| crystal | space group | system | theory | average volume per atom [Å³ per atom] |
|---|---|---|---|---|
| trigonal HfSSe | P3m1 | uniaxial strain ε = -1.5% along [1-100] | PBE+D3(BJ) | 22.6 |
| monoclinic Co2AgCu intermetallic | Cm | - | MACE-MPA-0 (machine-learned potential) | 13.1 |